First-principles data

r2SCAN+rVV10 predicts that the (10-11) surface plane of La2Ga2Te in R-3m (La termination above Ga) has a La surface-atom displacement along the outward normal, referenced to the slab center of -0.22 angstrom. r2SCAN with HSE06 band edges gives an In-on-Sc antisite defect in Ag2ScInO4 in P-3m1 (at the chemical potentials of the host's decomposition phases) a formation energy at the VBM for charge state 0 of 0.23 eV. RPA+ on HSE06's orbitals gives Sb migration by the vacancy mechanism in SiC (4H, on Si's site, paired with a vacancy of Si, charge -2, unpaired electrons: 1) (remark: The program warned of gap_may_close and lost_moment; this method missed its lab check) an Em (at least along [1 2 0]) of 2.75 eV. HSE06 predicts that the (101) surface of Ruddlesden-Popper Sr3Fe2O6 in I4/mmm (ending in FeO over O, from the bulk band edges) has a conduction band minimum below the vacuum level of 2.04 eV.